First-principles data

Q: What does Boltzmann equation in the hybrid HSE06 give for In2AlN3 in Cmc21?
A: The relative weight of the Wigner coherence term in κ_lat at 300 K (BTE with the HSE06 hybrid functional) is 0.16 %, the lattice thermal conductivity anisotropy ratio κ_max/κ_min at 300 K (BTE, HSE06) is 1.18, the min. principal κ_L (300 K, BTE, HSE06) is 47.77 W m⁻¹ K⁻¹, the mean relative phonon linewidth at 300 K (BTE, HSE06) is 0.36 % and the κ_l,avg (HSE06, T = 300 K) is 52.8 W m⁻¹ K⁻¹.

Task: estimate the r2SCAN meta-GGA result for CuPdS2 in C2/m.
Answer: ρ 5.51 g/cm^3, ΔE vs. competing phases 151 meV atom⁻¹, cohesive energy per atom 3.70 eV per atom and Fermi-level density of states 0.30 per eV per atom

Task: estimate the r2SCAN+rVV10 result for RuAuBe2 in Fm-3m.
Answer: shear modulus 117 GPa and tensile modulus 296 GPa

Task: estimate the an optimally tuned hybrid (PBE-based) result for Cu2ZnSnS4 in I-42m.
Answer: tuned fraction of short-range exact exchange 25.8 % and spread Ω of the Wannier function used in the optimal tuning 0.82 Å²

Task: estimate the r2SCAN+rVV10 result for Mg2CdTeSe2 in Cmc21.
Answer: ρ 4.28 g/cm^3, ΔE vs. competing phases 57 meV atom⁻¹ and cohesive energy per atom 3.24 eV per atom

Q: What does linear response in r2SCAN give for Cu3Zn4Ga in P-6m2?
A: The electron-phonon mass enhancement parameter λ at the r2SCAN level is 0.28.

Task: estimate the r2SCAN+rVV10 result for a Ca7Tl3O2(110) slab in Cmmm.
Answer: electron work function 2.77 eV

Task: estimate the Eliashberg theory (on r2SCAN's linear response, with PBEsol's spin-orbit correction) result for TaMoTe4 in Pmn21.
Answer: r2SCAN electronic specific heat coefficient γ, including any spin-orbit correction 7.67 mJ/(mol K²), superconducting transition temperature from anisotropic Eliashberg theory in r2SCAN, including any correction for spin-orbit coupling 0.1 K, electron-phonon interaction constant λ 0.37, superconducting transition temperature from isotropic Eliashberg theory 0.0 K, λ_ep⟨(ħω)²⟩ in r²SCAN, including any correction for spin–orbit coupling 78 meV² and α²F-weighted log-average phonon energy from r2SCAN, including any correction for SOC 10.5 meV

Task: estimate the r2SCAN meta-GGA result for NdMg5Bi4 in P-3m1 (remark: 4f levels left out).
Answer: computed band gap E_g 0.00 eV

Task: estimate the r2SCAN meta-GGA result for Ca3Ga3N5 in P-1.
Answer: bulk modulus K 110 GPa

Q: What does AMSET without the carriers' screening of phonons (r2SCAN's bands fitted to HSE06's, with spin-orbit coupling) give for Ag2InGaSe4 in I-4?
A: The electron mobility at 600 K (AMSET) is 237 cm²/Vs, the AMSET-calculated power factor (PF) at 600 K, maximised over electron concentration is 5.2 μW/(cm K²), the AMSET-predicted Seebeck coefficient α at 600 K for 10¹⁹ cm⁻³ electron doping is -140 μV/K, the maximum n-type thermoelectric figure of merit at 600 K for an assumed κ_L is 0.25, the second-best-axis μ_n at 600 K computed with AMSET is 225 cm²/Vs and the electron POP scattering rate at 600 K (undoped crystal) is 53.2 per ps.

Q: What does r2SCAN meta-GGA give for La3RhSe2 in I4/mmm?
A: The magnetization M is 0.00 Bohr magnetons per atom.